Within r²SCAN+rVV10, monoclinic (P21/c) ZrO2 with Ba on 6.25% of the cation sites and W on 6.25% of the cation sites (stress-free, one quasi-random Zr28Ba2W2O64 cell) is found to have an average clamped static dielectric constant of 24.1, a minimum principal value of the static relative permittivity tensor at fixed strain of 19.5, an intermediate principal static dielectric constant at constant strain of 25.4 and a maximum principal value of the clamped static dielectric tensor (constant strain) of 27.5.
Pca21-phase Hf0.5Zr0.5O2 doped with 3.12% La and 3.12% Gd (cation-site basis) and containing 1.56% compensating O vacancies (O-site basis) (zero external stress, random alloy modelled by one Hf15Zr15LaGdO63 SQS) was studied in r²SCAN+rVV10, where its average clamped static dielectric constant equals 23.4, its static relative permittivity εr along the long axis a at constant strain equals 20.6, its static dielectric constant along b at fixed strain equals 24.4 and its ε33^S (static, polar axis c) equals 25.2.
Within GGA-PBEsol, Al,Y-codoped t-Hf0.5Zr0.5O2 (P42/nmc) with 6.25% Al and 6.25% Y on the cation sublattice and 3.12% of O sites vacant for charge compensation (zero external stress, random alloy modelled by one Hf14Zr14Al2Y2O62 SQS) (remark: the same calculation in r2SCAN+rVV10 missed its lab check; the tetragonal cell is distorted, and is tetragonal only on average) is found to have an average clamped static dielectric constant of 28.4, a minimum principal value of the static relative permittivity tensor at fixed strain of 25.2, an intermediate principal static dielectric constant at constant strain of 28.0 and a maximum principal value of the clamped static dielectric tensor (constant strain) of 32.0.
vacancy-compensated Cd-doped Pca2₁ ZrO2, Cd on 9.38% of cation sites and vacancies on 4.69% of O sites (zero external stress, random alloy modelled by one Zr29Cd3O61 SQS) was studied in HSE (remark: the polar phase is strongly distorted; linear only in small fields), where its average clamped static dielectric constant equals 29.6, its static relative permittivity εr along the long axis a at constant strain equals 24.3, its static dielectric constant along b at fixed strain equals 27.2 and its ε33^S (static, polar axis c) equals 37.3.